Computed values

OH-functionalized amorphous SiO<sub>2</sub> at 4.1 OH/nm², etch step (*O)Si(OH)3 + H2O(g) → *OH + Si(OH)4(g) (H2O breaking the last Si-O back bond; once the site has reacted with 2 H2O), at the Si that starts bonded to O at 1.61, O at 1.61, O at 1.63 and O at 1.65 Å, whose 1.63 Å bond breaks, 1.45 nm² cell by transition-state theory on RPBE//r2SCAN+rVV10 (remark: r2SCAN+rVV10 missed its lab check on barriers; one patch of a glass that a learned potential made; one site of one small amorphous model; the surface is metastable, as it has a lower form) => log10 of the rate of crossing the barrier in s⁻¹ (from the gas at 1 Torr, per free site, 250 °C) -13.8, log10 of the rate of crossing the barrier in s⁻¹ (from the gas at 1 Torr, per free site, 600 °C) -7.3, log10 of the rate constant of crossing the barrier in s⁻¹ (from the adsorbed state, 25 °C) -21.4, log10 of the rate constant of crossing the barrier in s⁻¹ (from the adsorbed state, 250 °C) -7.2, log10 of the rate constant of crossing the barrier in s⁻¹ (from the adsorbed state, 600 °C) 0.3
H-terminated Si(110), reaction Ge2H6(g) + H* → GeH3* + GeH4(g) (exchange with a surface group; the molecule's Ge atom gives one of its own H atoms to the leaving group, and takes the surface's) at a surface Si atom, 1.25 nm² cell by transition-state theory on HSE06-D3(BJ)//r2SCAN+rVV10 (remark: not checked against measurements; a lower path may exist) => log10 of the rate of crossing the barrier in s⁻¹ (from the gas at 1 Torr, per free site, 400 °C) -6.0, log10 of the rate of crossing the barrier in s⁻¹ (from the gas at 1 Torr, per free site, 600 °C) -3.8, log10 of the rate of crossing the barrier in s⁻¹ (from the gas at 1 Torr, per free site, 800 °C) -2.4, log10 of the rate of crossing the barrier in s⁻¹ (from the gas at 1 Torr, per free site, 1000 °C) -1.3, log10 of the rate constant of crossing the barrier in s⁻¹ (from the adsorbed state, 400 °C) 1.9, log10 of the rate constant of crossing the barrier in s⁻¹ (from the adsorbed state, 600 °C) 4.5
uncovered monoclinic WO<sub>3</sub> (001), ligand transfer O* + SF4 → O-SF3* + F*, which hands F to a top W atom (originally bonded to 5 O), 1.08 nm² cell by transition-state theory on ωB97M-V//r2SCAN+rVV10 (remark: not checked against measurements; a higher saddle may lie on the way; a lower path may exist) => log10 of the rate of crossing the barrier in s⁻¹ (from the gas at 1 Torr, per free site, 150 °C) -7.8, log10 of the rate of crossing the barrier in s⁻¹ (from the gas at 1 Torr, per free site, 250 °C) -6.3, log10 of the rate of crossing the barrier in s⁻¹ (from the gas at 1 Torr, per free site, 350 °C) -5.2, log10 of the rate constant of crossing the barrier in s⁻¹ (from the adsorbed state, 150 °C) -6.2, log10 of the rate constant of crossing the barrier in s⁻¹ (from the adsorbed state, 250 °C) -2.7, log10 of the rate constant of crossing the barrier in s⁻¹ (from the adsorbed state, 350 °C) -0.3
β-Si<sub>3</sub>N<sub>4</sub>(0001) with OH and NH coverages of 6.0 and 6.0 nm⁻², etch step (*N)2(*NH)Si(OH) + HF(g) → (*N)(*NH)SiF(OH) + *NH (HF breaking the Si-N back bond (to *N)), 1.50 nm² cell by transition-state theory on HSE06-D3(BJ)//r2SCAN+rVV10 with a ωB97M-V cluster correction (remark: r2SCAN+rVV10 missed its lab check on barriers; the surface is metastable, as it has a lower form) => log10 of the rate of crossing the barrier in s⁻¹ (from the gas at 1 Torr, per free site, 25 °C) -12.2, log10 of the rate of crossing the barrier in s⁻¹ (from the gas at 1 Torr, per free site, 250 °C) -6.1, log10 of the rate of crossing the barrier in s⁻¹ (from the gas at 1 Torr, per free site, 600 °C) -2.7, log10 of the rate constant of crossing the barrier in s⁻¹ (from the adsorbed state, 25 °C) -9.4, log10 of the rate constant of crossing the barrier in s⁻¹ (from the adsorbed state, 250 °C) -0.2, log10 of the rate constant of crossing the barrier in s⁻¹ (from the adsorbed state, 600 °C) 4.6
Si<sub>0.5</sub>Ge<sub>0.5</sub>(100)(2×1) with two H per dimer (one on each atom), etch step (*GeH)(*Si)2SiH + H2O(g) → (*GeH)(*Si)SiH(OH) + *SiH (H2O breaking the Si-Si back bond), at the Si that starts bonded to H at 1.49, Si at 2.35, Si at 2.36 and Ge at 2.46 Å, whose 2.36 Å bond breaks, 1.22 nm² cell by transition-state theory on rev-vdW-DF2//r2SCAN+rVV10 (remark: r2SCAN+rVV10 missed its lab check on barriers; one random arrangement of the alloy) => log10 of the rate of crossing the barrier in s⁻¹ (from the gas at 1 Torr, per free site, 25 °C) -18.1, log10 of the rate of crossing the barrier in s⁻¹ (from the gas at 1 Torr, per free site, 250 °C) -9.4, log10 of the rate of crossing the barrier in s⁻¹ (from the gas at 1 Torr, per free site, 600 °C) -4.6, log10 of the rate constant of crossing the barrier in s⁻¹ (from the adsorbed state, 25 °C) -12.6, log10 of the rate constant of crossing the barrier in s⁻¹ (from the adsorbed state, 250 °C) -2.7
otherwise H-covered Ge(110), reaction GeCl4(g) → GeCl3* + Cl* (dissociative adsorption) at two bonded surface atoms (bare Ge and bare Ge), 1.36 nm² cell by transition-state theory on r2SCAN+rVV10 (remark: this method missed its lab check on barriers) => log10 of the rate of crossing the barrier in s⁻¹ (from the gas at 1 Torr, per free site, 300 °C) 1.8, log10 of the rate of crossing the barrier in s⁻¹ (from the gas at 1 Torr, per free site, 400 °C) 1.7, log10 of the rate of crossing the barrier in s⁻¹ (from the gas at 1 Torr, per free site, 500 °C) 1.7, log10 of the rate constant of crossing the barrier in s⁻¹ (from the adsorbed state, 300 °C) 9.9, log10 of the rate constant of crossing the barrier in s⁻¹ (from the adsorbed state, 400 °C) 10.2, log10 of the rate constant of crossing the barrier in s⁻¹ (from the adsorbed state, 500 °C) 10.5
otherwise H-covered 4H-SiC(000-1), reaction SiCl4(g) → SiCl3* + Cl* (dissociative adsorption) at two neighbouring top atoms (bare C and bare C), 0.98 nm² cell by transition-state theory on RPBE//r2SCAN+rVV10 (remark: r2SCAN+rVV10 missed its lab check on barriers; a spin crossing wasn't calculated) => log10 of the rate of crossing the barrier in s⁻¹ (from the gas at 1 Torr, per free site, 1100 °C) -3.6, log10 of the rate of crossing the barrier in s⁻¹ (from the gas at 1 Torr, per free site, 1350 °C) -2.6, log10 of the rate of crossing the barrier in s⁻¹ (from the gas at 1 Torr, per free site, 1600 °C) -1.9